| Formula | Space group | Theory | Hole mass (harmonic mean over directions) [m_e] | Shear modulus (Hill average) [GPa] | Young's modulus (Hill average) [GPa] | Poisson's ratio (Hill average) | Vickers hardness (empirical estimate) [GPa] |
|---|---|---|---|---|---|---|---|
| Al3In2P5 | Imm2 | PBEsol | 0.294 | 39.77 | 102.1 | 0.283 | 6.005 |